Simulation summary

crystal; symmetry; theory; remark; formation energy [eV per atom]
Cd1 Li1 P1 Se4; I-4, tetragonal; HSE06; -; -0.59
BiSbGa2O6; Cm; HSE06; -; -1.56
Mo1 S4 V1; Cm, monoclinic; HSE06+D3(BJ); doubtful: it includes the strain energy of another functional's geometry; -1.03
Au2 Pd1 Zn6; C2/m, monoclinic; PET-MAD-S 1.6 (machine-learned potential); -; -0.27